DFT results

According to HSE06+D3(BJ), Ga₃TeSe₂ in Cm (ε_biax = -1% in the (001) plane) has a calculated minimum vertical band gap of 1.447 eV, a total energy per atom referenced to zero strain of 1.270 meV per atom and a mean biaxial stress (tension positive) of -0.834 GPa.
According to PBEsol, BiTi₃ in Pm-3n (remark: without LO-TO splitting) has a top zone-centre optical mode of 297 cm-1.